DFT results

Crystal  System  Functional  Remark  Result
amorphous SiO$_2$ surface bearing 4.1 OH groups per nm²  reaction O-H* + Ru(acac)2(CO)2 → O-Ru(acac)(CO)2* + Hacac (Ru(acac)2(CO)2 = bis(acetylacetonato)dicarbonylruthenium) at a full inhibitor layer of bis(dimethylamino)dimethylsilane (bound by SiMe2(NMe2)2 + H* → SiC4H12N* + C2H7N; 2.1 per nm²), supercell area of 1.45 nm²  optB88-vdW//r2SCAN+rVV10  not checked against measurements; a structure isn't fully relaxed; one patch of a glass that a learned potential made; the slab has a lower form; the top may be a constrained point on the way into the layer  energy of the transition state with respect to the separated reactants 1.32 eV; TS energy on the inhibited surface relative to that on the uninhibited surface, each at its best site 1.84 eV
amorphous InGaZnO4  Ga atom (bonded to 4 O; 2.42 Å from the defect) at interstitial H (charge -1; as a hydroxyl; nearest metals Ga at 2.4 Å, In at 2.6 Å, Ga at 2.7 Å, Zn at 2.8 Å and In at 3.3 Å)  r2SCAN meta-GGA  such values missed their lab check; a learned potential made the glass; it may ionize in a larger cell; metals trap two of the electrons, and in HSE06 such forms are almost never as stable as charge +1  ⁷¹Ga C_Q -19.7 MHz; EFG asymmetry parameter η 0.45